Calculated properties

GeSi3O8 [Cmmm], Ag substituting for Si (site 1 of 2), 1 in 6 by DFT (LDA) (remark: doubtful) → net spin moment of the cell 0.500 μB, largest spin moment on one atom 0.178 μB
trigonal indium gallium aluminum arsenide In$_3$Ga$_2$AlAs$_6$ [P3m1], neutral Ga self-interstitial ($\mathrm{Ga_{i}}$), calculated in a cell of 36 atoms by DFT-PBE (remark: doubtful) → net spin moment of the cell 0.324 μB, largest spin moment on one atom 0.047 μB
hexagonal indium scandium aluminum oxide In$_2$ScAlO$_6$ [P$\bar{6}$m2], neutral Sc vacancy (VSc), calculated in a cell of 40 atoms by PW91 → net spin moment of the cell 2.999 μB, largest spin moment on one atom 0.450 μB
LaScTa2O8 [P1], P substituting for O (site 3 of 8), 1 in 16 by DFT-PBEsol → net spin moment of the cell 1 μB, largest spin moment on one atom 0.276 μB
monoclinic magnesium aluminum nitride Mg$_3$Al$_2$N$_4$ [C2/c], Na on the Mg site (NaMg) (12-fold site), dopant: Na, 8.33% by DFT-HSE06 (remark: doubtful) → net spin moment of the cell 0.982 μB
InGaAlAs3 [P3m1], Zn substituting for Al (site 2 of 2), 25% Zn by DFT-PBE (remark: doubtful) → net spin moment of the cell 0.305 μB, largest spin moment on one atom 0.065 μB
trigonal Mg$_4$GeSiO$_8$ [P3m1], Ag on the Mg site (AgMg) (site 2 of 2), dopant: Ag, 25% by PBE+D3 → net spin moment of the cell 1 μB, largest spin moment on one atom 0.425 μB
Mg3BN3 [P63/mmc], Zn substituting for B, 1 in 8 by DFT-PBE → net spin moment of the cell 1 μB, largest spin moment on one atom 0.110 μB
trigonal Mo$_2$W$_2$Se$_5$Te$_3$ [P3m1], vanadium on the Mo site (site 1 of 2), 1-in-6 replacement by PBE+D3(BJ) (remark: doubtful) → net spin moment of the cell 0.163 μB, largest spin moment on one atom 0.029 μB
tetragonal Ga$_2$S$_2$Te [I4$_1$md], Ge on the Ga site (GeGa), 1-in-12 replacement by DFT-PBE → net spin moment of the cell 1 μB, largest spin moment on one atom 0.165 μB
LiCuGa2S4 [I-42m], neutral Cu-on-Ga antisite, 32-atom cell by DFT (LDA) (remark: doubtful) → net spin moment of the cell 0.332 μB, largest spin moment on one atom 0.057 μB
orthorhombic Zn$_2$SSe [C222], neutral Zn vacancy (VZn), +0.75% biaxial strain in the (110) plane (cubic {100}), 32-atom supercell by PBE+D3(BJ) (remark: doubtful: the moment doesn't fit the electron count, so bands are partly filled on this k-mesh) → net spin moment of the cell 0.875 μB, largest spin moment on one atom 0.233 μB
rhombohedral GaAlInScO$_6$ [R3], neutral Ga vacancy (VGa), calculated in a cell of 40 atoms by DFT-PBEsol → net spin moment of the cell 2.999 μB, largest spin moment on one atom 0.415 μB
monoclinic zinc tungsten oxide, N on the O site (NO) (3-fold site), dopant: N, 6.25% by DFT-r2SCAN → net spin moment of the cell 1 μB, largest spin moment on one atom 0.628 μB
cubic manganese(II) chromite [F$\bar{4}$3m], neutral O vacancy (VO) (site 1 of 2), calculated in a cell of 28 atoms by DFT-PBEsol → net spin moment of the cell 24 μB, largest spin moment on one atom 3.826 μB
GeSb$_2$SeTe$_3$, Pb on the Sb site (PbSb) (site 2 of 2) in a sheet, +1% in-plane biaxial strain, 1 in 8 substituted by DFT-PBEsol (remark: doubtful) → net spin moment of the cell 0.171 μB, largest spin moment on one atom 0.015 μB
trigonal Hg$_6$S$_2$Se$_3$Te [P3m1], N on the S site (NS) (site 2 of 2), 1-in-8 replacement by DFT (LDA) (remark: doubtful: the moment doesn't fit the electron count, so bands are partly filled on this k-mesh) → net spin moment of the cell 0.502 μB, largest spin moment on one atom 0.046 μB
rhombohedral lithium bismuth oxide Li$_7$BiO$_6$ [R3], Cl on the O site (ClO) (5-fold site), 1-in-12 replacement by DFT-PBE → net spin moment of the cell 0.988 μB, largest spin moment on one atom 0.177 μB
tetragonal yttrium scandium indium nitride YScInN$_3$ [I4mm], neutral Sc vacancy (VSc), calculated in a cell of 30 atoms by r2SCAN+rVV10 (remark: doubtful: the moment doesn't fit the electron count, so bands are partly filled on this k-mesh) → net spin moment of the cell 2.556 μB, largest spin moment on one atom 0.340 μB
rhombohedral aluminum indium gallium oxide Al$_2$InGaO$_6$ [R3], Zn on the Ga site (ZnGa), 1-in-4 replacement by SCAN → net spin moment of the cell 1 μB, largest spin moment on one atom 0.096 μB
orthorhombic Sn$_3$Ge$_2$SiN$_8$ [Imm2], Bi on the Ge site (BiGe), 1-in-4 replacement by DFT-r2SCAN (remark: doubtful) → net spin moment of the cell 0.183 μB, largest spin moment on one atom 0.032 μB
orthorhombic SnGeSi$_2$O$_8$ [Cmmm], neutral Si vacancy (VSi), calculated in a cell of 24 atoms by DFT-PBEsol → net spin moment of the cell 3.957 μB, largest spin moment on one atom 0.507 μB
triclinic B$_3$C$_6$PN$_2$ [P1], O on the N site (ON) (site 2 of 2), 1-in-8 replacement by r2SCAN+D4 → net spin moment of the cell 1 μB, largest spin moment on one atom 0.282 μB
trigonal Zn$_2$Mg$_2$SSe$_3$ [P3m1], Al on the Zn site (AlZn) (next to 4 Se), dopant: Al, 12.5% by DFT-PBEsol (remark: doubtful: the moment doesn't fit the electron count, so bands are partly filled on this k-mesh) → net spin moment of the cell 0.557 μB, largest spin moment on one atom 0.035 μB